Calculated properties

gas-phase reaction PtF4 → PtF3 + F; CCSD(T)//PBE0-D3(BJ) (remark: not checked against measurements; spin-orbit coupling is treated only roughly; the program warned about an electronic state); bond dissociation enthalpy (BDE) at 298 K 269.8 kJ/mol